At the PBEsol+DMFT at 600 K, paramagnetic level, CuHgO2 in I4_1/a (double counting: following, kelvin: 600) shows a largest long-lived local moment of the paramagnet along a single axis from dynamical mean-field theory of 0.80 Bohr magnetons and a largest unscreened (instantaneous) local moment along one axis within DMFT of 0.93 Bohr magnetons.
According to r2SCAN+DMFT at 600 K, paramagnetic, Mo2O3 in Pbcn (double counting: following, bands: r2scan, kelvin: 600) has a largest long-lived local moment of the paramagnet along a single axis from dynamical mean-field theory of 2.61 Bohr magnetons and a largest unscreened (instantaneous) local moment along one axis within DMFT of 2.82 Bohr magnetons.
According to r2SCAN+DMFT at 600 K, paramagnetic, orthorhombic lanthanum titanium trioxide (double counting: following, kelvin: 600) has a largest long-lived local moment of the paramagnet along a single axis from dynamical mean-field theory of 0.89 Bohr magnetons.
According to r2SCAN+DMFT at 600 K, paramagnetic, YTi15O24 in R-3 (double counting: following, bands: r2scan, kelvin: 600) has a largest long-lived local moment of the paramagnet along a single axis from dynamical mean-field theory of 0.95 Bohr magnetons and a largest unscreened (instantaneous) local moment along one axis within DMFT of 1.31 Bohr magnetons.
According to PBEsol+DMFT at 600 K, paramagnetic, Ni2ZrRuCl12 in P312 (double counting: following, kelvin: 600) has a largest long-lived local moment of the paramagnet along a single axis from dynamical mean-field theory of 1.90 Bohr magnetons and a largest unscreened (instantaneous) local moment along one axis within DMFT of 2.13 Bohr magnetons.
At the PBEsol+DMFT at 600 K with a fixed double counting, paramagnetic level, rock-salt nickel oxide (double counting: fixed, kelvin: 600) shows a largest long-lived local moment of the paramagnet along a single axis from dynamical mean-field theory of 1.80 Bohr magnetons and a largest unscreened (instantaneous) local moment along one axis within DMFT of 1.84 Bohr magnetons.
At the PBEsol+DMFT at 600 K, paramagnetic level, orthorhombic lanthanum cuprate (double counting: following, kelvin: 600) shows a largest long-lived local moment of the paramagnet along a single axis from dynamical mean-field theory of 0.80 Bohr magnetons and a largest unscreened (instantaneous) local moment along one axis within DMFT of 0.92 Bohr magnetons.
According to r2SCAN+DMFT at 600 K, paramagnetic, NaMg6NiO8 in I4/mmm (double counting: following, bands: r2scan, kelvin: 600) has a largest long-lived local moment of the paramagnet along a single axis from dynamical mean-field theory of 0.95 Bohr magnetons and a largest unscreened (instantaneous) local moment along one axis within DMFT of 1.30 Bohr magnetons.